Co₆HfGe₆ (P6/mmm, hexagonal) by DFT-PBE → cell volume per atom 13.3 Å^3/atom
CdI2-type HfS₂ by r²SCAN+rVV10 → lowest zone-center optical phonon frequency (negative if imaginary) 158.1 cm⁻¹
Al₄P₂AsSb (Pmm2, orthorhombic), P = 3 GPa by DFT-PBE → lattice constant a 4.001 Å, unit-cell edge length b 8.017 Å, c 5.655 Å, crystal density 3.355 g/cc, average nearest-neighbor distance 2.421 Å, minimum distance from Al to its nearest neighbors 2.390 Å
MnCoIn2 (Fm-3m), at 3 GPa by DFT (LDA) → average electron speed at the Fermi level 3.248 10⁵ m/s, max. atomic spin moment m_s 3.229 μ_B
AlInSe₃ (P6₃/mmc, hexagonal) by SevenNet-0 (machine-learned potential) → cell volume per atom 25.0 Å^3/atom
ordered Mg₀.₇₅Cd₀.₂₅F₂ (Pmmm, orthorhombic), fixed Mg₃ZnF₈ cell by DFT-PBEsol → average nearest-neighbor distance 1.946 Å, average Cd-site bond length (6 nearest neighbors) 2.119 Å
Ti₃CN₂ (P3̄m1, trigonal), (112̄0) in-plane biaxial strain of +1.5%, no out-of-plane cell relaxation by DFT (LDA) (remark: doubtful: the k-mesh, or the interpolation on it, may be too coarse) → density of electronic states g(E) within roughly 0.2 eV on either side of the Fermi level 0.403 states/eV per atom
FeMoPBi (P3m1, trigonal) by SCAN → net magnetization 0.43 Bohr magnetons per atom